First-principles data

- CsHg2F6 in Fm-3m, No. 225: r2SCAN density 6.18 g/cm³, energy above competing phases 31 meV/atom, cohesive energy 2.56 eV/atom, states at Fermi level 0.26 per eV per atom
- Hg3S2O7 in C2/c, No. 15: HSE06 computed band gap 3.03 eV
- SeS2 in P-3m1: HSE06+D3 magnetic moment 0.00 μB per atom
- AuAlSnTe4 in C2, No. 5: r2SCAN+rVV10 lattice thermal conductivity in its best direction at 300 K by the Boltzmann equation in r2SCAN 1.92 W/(m K)